With ωB97X-D3(BJ), we obtain for gas-phase ligand exchange between RhF6 and Si2H6 to form RhHF5 and SiH3SiH2F a d(Rh-F) for the reacting bond of reactant 1 of 1.81 Å, a BO_Mayer(Rh–F) of the reacting bond in reactant 1 of 0.90, an atomic charge of Rh in the first reactant from Hirshfeld population analysis of 1.05 e, a d(Si–H) of the reacting bond in the second reactant of 1.49 Å, a Mayer bond order of the reacting Si-H bond in the second reactant of 0.95 and a Hirshfeld atomic charge of Si at the reaction center in reactant 2 of 0.2 e. With ωB97X-D3(BJ), we obtain for the product complex for the gas-phase protonolysis reaction RhF6 + N2H4 → Rh(NH2NH)F5 + HF (2S + 1 = 4) a scissile Rh–F bond distance of 3.59 Å, a Mayer bond order of the Rh–F bond broken in the reaction of 0.00, a scissile H–N bond distance of 2.71 Å, a Mayer bond order of the H–N bond broken in the reaction of 0.00, a distance between the Rh and N atoms that become bonded in the reaction of 2.03 Å and a Rh-N Mayer bond order (bond formed by the reaction) of 0.69. Calculations on gaseous RhF3⁺ (doublet, cation of: rhodium trifluoride) with ωB97X-D3(BJ) (remark: a ground state's spin is unsure) yield a centre-to-ligand Rh–F distance of 1.755 Å and a θ(F–Rh–F) of 120 degrees. With ωB97X-D3(BJ), we obtain for gaseous RhF6 (name: rhodium hexafluoride) a centre-to-ligand Rh–F distance of 1.812 Å, a smallest angle between two Rh–F bonds at the same Rh atom of 90 degrees and a largest fluorine–rhodium–fluorine bond angle of 180 degrees. Calculations on the gas-phase ligand exchange RhF6 + AlH(CH3)2 → RhHF5 + Al(CH3)2F with ωB97X-D3(BJ) yield a d(Rh-F) for the reacting bond of reactant 1 of 1.81 Å, a BO_Mayer(Rh–F) of the reacting bond in reactant 1 of 0.90, an atomic charge of Rh in the first reactant from Hirshfeld population analysis of 1.05 e, a d(Al–H) of the reacting bond in the second reactant of 1.59 Å, a Mayer bond order of the reacting Al-H bond in the second reactant of 0.94 and a Hirshfeld atomic charge q(Al) in the second reactant of 0.55 e. Calculations on gaseous RhF(CO)3⁻ (doublet, anion of: tricarbonylfluororhodium) with ωB97X-D3(BJ) yield a rhodium–fluorine distance of 2.082 Å, a shortest central atom–ligand distance d(Rh–C) of 1.840 Å, a longest centre–ligand distance r_max(Rh–C) of 1.932 Å, a smallest angle between two Rh–C bonds at the same Rh atom of 93 degrees, a largest carbon–rhodium–carbon bond angle of 150 degrees and a smallest carbon–rhodium–fluorine angle of 92 degrees. Calculations on the prereaction complex for the ligand exchange RhF6(g) + AlCl3(g) → RhClF5(g) + AlCl2F(g) (2S + 1 = 4) with ωB97X-D3(BJ) yield a scissile Rh–F bond distance of 2.01 Å, a Mayer bond order of the Rh–F bond broken in the reaction of 0.41, a scissile Al–Cl bond distance of 2.20 Å, a Mayer bond order of the Al–Cl bond broken in the reaction of 0.82, a distance between the Rh and Cl atoms that become bonded in the reaction of 4.32 Å and a Rh-Cl Mayer bond order (bond formed by the reaction) of 0.00. Calculations on the post-abstraction complex for RhF6 + SiH3 → RhF5 + SiH3F (gas phase) (S = 1) with ωB97X-D3(BJ) yield a scissile Rh–F bond distance of 2.11 Å, a Mayer bond order of the Rh–F bond broken in the reaction of 0.27, a distance between the Si and F atoms that become bonded in the reaction of 1.68 Å and a Si-F Mayer bond order (bond formed by the reaction) of 0.76. With PBE0-D3(BJ), we obtain for gaseous RhF (remark: spin-orbit coupling is treated only roughly) a Rh-F internuclear separation (center-ligand) of 1.936 Å, an intrinsic atomic orbital partial charge on the central rhodium of 0.67 e and a net Bader charge on the Rh center of 0.67 e. With ωB97X-D3(BJ), we obtain for the transition state for gas-phase ligand exchange between RhF6 and AlCl3 to give RhClF5 and AlCl2F (quartet path, step 2 of 2) a scissile Rh–F bond distance of 2.29 Å, a Mayer bond order of the Rh–F bond broken in the reaction of 0.28, a scissile Al–Cl bond distance of 3.44 Å, a Mayer bond order of the Al–Cl bond broken in the reaction of 0.02, a distance between the Rh and Cl atoms that become bonded in the reaction of 2.99 Å and a Rh-Cl Mayer bond order (bond formed by the reaction) of 0.37. Calculations on the product complex for the gas-phase ligand-exchange reaction RhF6 + AlCl3 → RhClF5 + AlCl2F (2S + 1 = 4) with ωB97X-D3(BJ) yield a scissile Rh–F bond distance of 4.13 Å, a Mayer bond order of the Rh–F bond broken in the reaction of 0.00, a scissile Al–Cl bond distance of 2.40 Å, a Mayer bond order of the Al–Cl bond broken in the reaction of 0.48, a distance between the Rh and Cl atoms that become bonded in the reaction of 2.31 Å and a Rh-Cl Mayer bond order (bond formed by the reaction) of 0.83. Calculations on the product complex of the gas-phase ligand exchange RhF6 + Al(CH3)3 → Rh(CH3)F5 + Al(CH3)2F (quartet) with ωB97X-D3(BJ) yield a scissile Rh–F bond distance of 3.99 Å, a Mayer bond order of the Rh–F bond broken in the reaction of 0.00, a scissile Al–C bond distance of 4.67 Å, a Mayer bond order of the Al–C bond broken in the reaction of 0.00, a distance between the Rh and C atoms that become bonded in the reaction of 2.03 Å and a Rh-C Mayer bond order (bond formed by the reaction) of 0.95.